DFT results

Crystal, Symmetry, Theory, Remark, Formation energy [eV/atom]
AlAgY, #62, BLYP, doubtful: it includes the strain energy of another functional's geometry, -0.47